crystal; system; method; rise of the departing fragment at 11.8 fs [Å]; rise of the departing fragment at 23.8 fs [Å]; rise of the departing fragment at 37.3 fs [Å]; rise of the departing fragment at 52.3 fs [Å]; rise of the departing fragment at 68.8 fs [Å]; rise of the departing fragment at 88.3 fs [Å]
monoclinic HfO2(-111), initially bare, with 0.8 HCl per nm² added; recoil ejection of HfCl from the surface, outward-normal kick to the whole HfCl group incl. shared ligands, 6 Hf-O and 2 Cl-Hf bonds to the surface, Hf 1.82 Å below the highest atom, 1.31 nm² cell, 0 K, one trajectory, 22.91 eV recoil, departing fragment = kicked atoms plus ligands that stayed on them, minus any that broke away; r²SCAN molecular dynamics; 0.53; 1.02; 1.53; 2.03; 2.52; 3.01